Simulation summary

| formula | case | functional | remark | ionization potential [eV] |
|---|---|---|---|---|
| CrCoCl6 | 2D form, +4% uniaxial strain along a shortest lattice vector | DFT (LDA) | - | 6.37 |
| Sc2SeTe2 | sheet | DFT (LDA) | doubtful | 5.44 |
| TiZrHfSe6 | 2D form | DFT-PBE | - | 5.38 |
| BiSb3Se2Te4 | sheet | PBE+D3(BJ) | - | 5.05 |
| ZrHf2S6 | 2D form, +2% biaxial strain in its plane | DFT-PBE | - | 6.47 |
| GeS | 2D form | DFT-PBE | - | 5.12 |
| GaInTe2 | 2D form | MS2 | doubtful | 5.53 |
| CdZn3O4 | sheet | DFT-PBE | doubtful | 5.27 |
| ZnSnS2 | 2D form, on the lattice of SnZnSe2 | DFT-PBE | doubtful | 5.92 |
| SnS2 | 2D form, +0.75% biaxial strain in its plane | PBE+D3(BJ) | - | 6.80 |
| SnO | sheet | DFT-PBEsol | - | 5.52 |
| HfSSe | 2D form | hybrid DFT (HSE06) | - | 6.19 |